Computed values

At the HSE06 level, vanadium (V, which isn't a vacancy) on Si's site next to interstitial H in 4H-SiC (space group P63mc) (in its lowest form at each charge) (remark: not checked against measurements) shows a transition level above valence band (+2/+1) of 0.66 eV, a pressure coefficient of the transition level's height above the valence band (+2/+1) of 4 meV/GPa and a pressure coefficient of the transition level's depth below the conduction band (+2/+1) of -1 meV/GPa.

At the r2SCAN on HSE06 geometries level, substitutional calcium on the zirconium site adjacent to substitutional silicon on the zirconium site (CaZr–SiZr) in baddeleyite (zirconia) (charge -1, spin 1/2, about C1 symmetry, nucleus: Zr with 7 O at 2.03 to 2.24 Å, 2.22 Å from the atom with the most spin) (remark: this charge is never the stable one) shows a quadrupole coupling eQVzz/h of ⁹¹Zr of 28.1 MHz and a net spin on the atom (in its Voronoi cell) of -0.007 electrons.

According to rev-vdW-DF2 with HSE06 band edges, substitutional sodium on the dysprosium site (NaDy) in dysprosium oxide (Dy$_2$O$_3$) (space group Ia$\bar{3}$, cubic) (Wyckoff 8a site with 6 O neighbours, mean distance 2.28 Å, chemical potentials set to the elemental phases) (remark: the guest's 4f shell is frozen; not checked against measurements) has a formation energy with Fermi level in mid gap of 6.08 eV and a most stable charge with Fermi level in mid gap of -2 e.

At the r2SCAN level, an O atom (bonded to 3 In and 1 Zn; 2.97 Å from the defect) at two interstitial H from a split H2 (charge 0; as one H on metal and a hydroxyl; the metals nearest to either H are Zn at 1.8 Å, In at 2.0 Å, Zn at 2.5 Å, In at 2.6 Å and In at 2.6 Å) in a-InZnO (In:Zn = 2:1) (remark: not checked against measurements; a learned potential made the glass; with the core hole its sign may differ) shows an initial-state O 1s binding-energy shift (relative to its element's mean in the defect-free film) of 0.42 eV and an initial-state O 1s binding-energy shift (relative to the same atom without the defect) of 0.14 eV.

At the transition-state theory on rev-vdW-DF2//r2SCAN+rVV10 level, the etch step (*O)3SiF + HF(g) + HF(g) → (*O)2SiF2 + *OH + HF(g) (HF breaking the Si-O back bond, with a second HF as the proton's relay) on amorphous SiO2 with 4.1 OH per nm² (at a site where one Si atom starts bonded to F at 1.59, O at 1.60, O at 1.62, O at 1.63 Å, 1.45 nm² cell) (remark: r2SCAN+rVV10 missed its lab check on barriers; a higher saddle may lie on the way; one patch of a glass that a learned potential made; one site of one small amorphous model; the reference surface relaxed to a lower form; the surface is metastable, as it has a lower form) shows a log10 of the rate constant of crossing the barrier in s⁻¹ (from the adsorbed state, 25 °C) of -4.8, a log10 of the rate constant of crossing the barrier in s⁻¹ (from the adsorbed state, 250 °C) of 2.3 and a log10 of the rate constant of crossing the barrier in s⁻¹ (from the adsorbed state, 600 °C) of 6.1.

At the r2SCAN molecular dynamics level, the recoil ejection of F from the surface of initially bare cubic TaN(100), then modified (added F: 1.3 per nm²) (6.29 eV primary knock-on atom F in the topmost position, 1 F–Ta bond to the slab, directed along the normal toward vacuum, 0.77 nm² cell, 0 K, one simulation) (remark: the fragment may still share charge with the slab where its flight was stopped) shows a kinetic energy of the F along the normal (at 7 fs) of 5.01 eV, a kinetic energy of the F along the normal (at 15.13 fs) of 3.57 eV, a kinetic energy of the F along the normal (at 23.03 fs) of 2.72 eV, a kinetic energy of the F along the normal (at 33.92 fs) of 2.12 eV and a kinetic energy of the F along the normal (at 46.02 fs) of 1.79 eV.

At the RPBE on rescaled r2SCAN geometries level, the bound vacancy–carbon pair in gold (Au) (space group Fm$\bar{3}$m, cubic) (C with 5 neighboring Au, incl. vacancy formation, μ_C from diamond) (remark: not checked against measurements) shows a solution energy (without zero-point energy) of 4.18 eV.

According to optB88-vdW//rev-vdW-DF2, Rh(CH$_2$CHCH$_2$)(CO)$_2$* → Rh(CH$_2$CCH$_2$)(CO)$_2$* + H* on Si-terminated RhSi(011) (MnP type, b < a < c) with 7.6 Cl nm⁻² preadsorbed (surface cell area 1.58 nm²) (remark: the same calculation in rev-vdW-DF2 missed its lab check on clean surfaces' barriers; the layer rearranges into a higher form than its reference, and a lower one may exist; the barrier may be too low, as DFT didn't follow the whole path) has an activation barrier from the adsorbed reactant of 1.07 eV, an energy of the transition state relative to the gas-phase reactant of -0.01 eV and an energy of the transition state less that on the clean surface, both relative to the gas of 0.91 eV.

According to r2SCAN ΔSCF on r2SCAN+rVV10 geometries, an O atom (in C5MoO5; bonded to C; O-C 1.16 Å; one of 3 alike) of reacted Mo(CO)6 (split into C5MoO5 (on Pt) and CO (on Pt)) on bare Pt(111) surface (coverage 0.94 × 10¹⁴ cm⁻²) (remark: not checked against measurements; other products may be lower) has a core-level O 1s binding-energy shift (relative to O bonded to C in gaseous hexacarbonylmolybdenum, after adding the adsorbate-free surface's work function) of -3.01 eV, an initial-state part of the O 1s shift (relative to O bonded to C in gaseous hexacarbonylmolybdenum, after adding the adsorbate-free surface's work function) of -0.46 eV and a final-state (screening) part of the O 1s shift (relative to O bonded to C in gaseous hexacarbonylmolybdenum, after adding the adsorbate-free surface's work function) of -2.55 eV.

At the transition-state theory on PBEsol with r2SCAN+rVV10's prefactor level, a single F adatom on Rh(100) (remark: the same calculation in r2SCAN+rVV10 missed its lab check on barriers) shows a rate per path of hopping in the easiest direction (25 °C) of 3.8e+09 s⁻¹, a rate per path of hopping in the easiest direction (100 °C) of 1.7e+10 s⁻¹, a rate per path of hopping in the easiest direction (250 °C) of 9.6e+10 s⁻¹ and a rate per path of hopping in the easiest direction (400 °C) of 2.5e+11 s⁻¹.

At the r2SCAN on HSE06 geometries level, a gallium substitutional (GaC) in diamond (carbon) (charge 0, spin 1/2, about C3v symmetry, nucleus: Ga with 4 C at 1.78 to 1.86 Å, part of the defect, 1.86 Å from the atom with the most spin) shows a quadrupole coupling eQVzz/h of ⁶⁹Ga of 76.5 MHz and a net spin on the atom (in its Voronoi cell) of 0.066 electrons.

At the HSE06 level, substitutional niobium on the hafnium site adjacent to substitutional silicon on the hafnium site (NbHf–SiHf) in m-hafnium oxide (charge -1, spin 1, about C1 symmetry, nucleus: Hf with 7 O at 2.05 to 2.27 Å, 3.46 Å from the atom with the most spin) shows a net spin on the atom (in its Voronoi cell) of 0.006 electrons and a net d spin on the atom (in its PAW sphere) of 0.005 electrons.

According to LAK on r2SCAN geometries, InGaZnO$_4$:P (R3m, 11.1% substitution on the Zn site, [P] = 1.4×10²¹ cm⁻³) (layered Ga/Zn ordering, periodically repeated neutral impurities of C$_s$ symmetry, r2SCAN lattice of the pure host crystal, spin-orbit coupling not included) (remark: not checked against measurements; the host is distorted throughout the cell; another form is close in energy, and other methods may prefer it) has a band velocity relative to the undoped band's (corrected for the array's band folding, at the Fermi surface) of 0.90, a spectral weight kept by the unfolded band (at the Fermi surface) of 87 %, a share of the band on P (at the Fermi surface) of 1.7 % and a share of the band on the replaced atom before doping (at the Fermi surface) of 0.9 %.

According to harmonic transition-state theory on r2SCAN+rVV10//rev-vdW-DF2, PF$_3$(ads) → PF$_2$(ads) + F(ads) on CoSi$_2$(110) with mixed Co/Si termination (remark: the same calculation in rev-vdW-DF2 missed its lab check on barriers) has a log10 of the forward rate constant in s⁻¹ (200 °C) of 3.0, a log10 of the forward rate constant in s⁻¹ (300 °C) of 4.7, a log10 of the forward rate constant in s⁻¹ (400 °C) of 5.9, a log10 of the backward rate constant in s⁻¹ (300 °C, per site at unit coverages) of 4.6 and a log10 of the reaction probability per collision from the gas (300 °C) of 0.0.

At the PBEsol level, a free-standing 1.7 nm thick (10-10) film of Co (space group P63/mmc) (16 atomic layers, both faces Co-terminated and cut 0.71 Å above the next layer, 300 K, current along [1-210], by projection on atomic spheres) shows a share of the ballistic conductance (layer 1 from the top) of 7.2 %, a share of the ballistic conductance (layer 2 from the top) of 6.3 %, a share of the ballistic conductance (layer 3 from the top) of 6.3 %, a share of the ballistic conductance (layer 4 from the top) of 6.0 %, a share of the ballistic conductance (layer 5 from the top) of 6.2 % and a share of the ballistic conductance (layer 6 from the top) of 6.0 %.

According to ωB97M-V/SMD//B3LYP-D4, NH$_3$-promoted Si–N hydrolysis of the silicon nitride model cluster Si(NHSiH$_3$)F$_2$-NHSiH$_3$ in water (3 additional explicit water molecules, 1 M etchant, associative pathway, not the lowest path found) (remark: this method missed its lab check; ωB97M-V's Si-N barriers are far below those from measured etch rates) has a Gibbs energy barrier at 25 °C (largest rise from the reactants or any minimum reached first) of 37.3 kJ/mol.

At the rev-vdW-DF2//r2SCAN+rVV10 level, the etch step *OH + *OH → *O + H2O(g) (H2O forming from OH and a neighbouring OH; once the site has reacted with 2 HF) on Al$_2$O$_3$ (amorphous, clean surface) (at a site with one O that starts bonded to H at 0.97, Al at 1.86 and Al at 1.87 Å, whose 0.97 Å bond breaks, 1.11 nm² cell) (remark: not checked against measurements; one patch of a glass that a learned potential made; the initial surface may have a lower form) shows a reaction energy (to the separated products) of 1.75 eV and a reaction energy (to the adsorbed products, before desorption) of 1.22 eV.

According to r2SCAN on HSE06 geometries, substitutional iron on the gallium site adjacent to substitutional indium on the gallium site (FeGa–InGa) in hexagonal gallium nitride (charge +1, spin 2, about Cs symmetry, nucleus: Ga with 4 N at 1.94 to 1.98 Å, 3.17 Å from the atom with the most spin, mean of 2 alike) (remark: the isotropic part lacks core polarization; in a test radical the isotropic part was over 25% off the all-electron value) has an isotropic ⁶⁹Ga hyperfine coupling a of 14.1 MHz and an axial ⁶⁹Ga hyperfine coupling b (A∥ = a + 2b) of 1.10 MHz.

According to r2SCAN, substitutional iridium on the titanium site (IrTi) in titanium diboride (TiB$_2$) (space group P6/mmm, hexagonal) (remark: not checked against measurements; may not be converged with the cell's size) has a solution energy (against bulk Ir and bulk Ti) of 5.31 eV.

According to HSE06 + one-dimensional multiphonon theory, substitutional iridium on the tin site (IrSn) in cassiterite (tin dioxide) (overall spin moment 2 μB when the defect charge is +1, 1 μB when it is 0) (remark: other routes probably dominate; such values missed their lab check badly, and real capture can be far faster) has a direct multiphonon capture cross-section at 300 K (electron capture at charge +1) of 5.4e-23 cm², a direct multiphonon capture cross-section at 150 K (electron capture at charge +1) of 8.5e-23 cm², a direct multiphonon capture cross-section at 450 K (electron capture at charge +1) of 4.8e-23 cm², a direct multiphonon capture coefficient at 300 K (electron capture at charge +1) of 1.3e-15 cm³/s and an activation energy of the capture cross-section near 300 K (electron capture at charge +1) of -0.01 eV.

At the HSE06 level, extra O atom at an interstitial site near the amorphous HfO$_2$/amorphous In$_3$GaZn$_2$O$_8$ interface (distance to interface 2 = 5.4 Å, in a-In$_3$GaZn$_2$O$_8$, CN(O) = 2 at q = +2, CN(In) = 2 and CN(Zn) = 1 at q = -2) (remark: one site in one model; shallow levels aren't counted; includes a wider rearrangement of the stack; the defect moves or rebonds away from this site; its depth differs with its charge) shows a stable charge with the Fermi level at the VBM of amorphous In3GaZn2O8 of 2 e and a stable charge with the Fermi level at the CBM of amorphous In3GaZn2O8 of -2 e.

According to PBE0-D3(BJ)//ωB97X-D3(BJ), GaF$_3$ + SiH(CH$_3$)$_3$ → GaHF$_2$ + SiF(CH$_3$)$_3$ (gas-phase ligand exchange) (remark: not checked against measurements) has an activation enthalpy at 298 K (from separated reactants, singlet path) of -23.0 kJ/mol.

At the harmonic transition-state theory on RPBE//rev-vdW-DF2 level, the reaction Mo(CH2CHCH2)Cp(CO)2* → Mo(cyclo[CCHCHCHCH])(CH2CHCH2)(CO)2* + H* on Mo(110) precovered with 4.6 O per nm² (surface cell area 1.75 nm²) (remark: the barrier may be too high, as the path starts above the reactants' lowest state; any barrier to entering the layer is left out; may be too fast, as any rise to the separated fragments isn't counted) shows a log10 of the reaction probability per collision from the gas (300 °C, if the layer doesn't block it) of -7.7.

At the r2SCAN level, an O atom (bonded to 3 Ga; 3.15 Å from the defect) at an O vacancy with one H 4.3 Å away (charge +1; as H on metal; the missing O was bonded to 3 Ga and 1 Zn; the metals nearest to the vacant site are Ga at 2.1 Å, Zn at 2.2 Å, Ga at 2.4 Å, Ga at 2.5 Å and Ga at 3.1 Å) in low-density amorphous InGaZnO$_4$ (5.53 g/cm³) (remark: not checked against measurements; a learned potential made the glass; the structure isn't a minimum in HSE06; without the cell's charged background, about 0.2 eV higher per unit of positive charge; with the core hole its sign may differ) shows an initial-state O 1s binding-energy shift (relative to its element's mean in the defect-free film) of 0.47 eV and an initial-state O 1s binding-energy shift (relative to the same atom without the defect) of 0.27 eV.